Compound, Symmetry, Functional, Volume per atom [Å³ per atom]
WVSe3Te, P3m1, rVV10, 22.4
MgPd₃Ni₂, P3̄m1, r2SCAN+rVV10, 13.6